Computed values

PBEsol on r²SCAN geometries run on ZrC [Fm-3m], dissolved Ni, rich limits set by the pure elements or spontaneous vacancies, ignoring other compounds (remark: the same calculation in r2SCAN missed its lab check; this route is in doubt) finished: activation energy for Zr-vacancy-mediated diffusion at equilibrium under Zr-rich conditions, referenced to the most stable site = 12.48 eV, equilibrium E_a for Zr-vacancy-assisted diffusion from the ground-state site, C-rich = 9.57 eV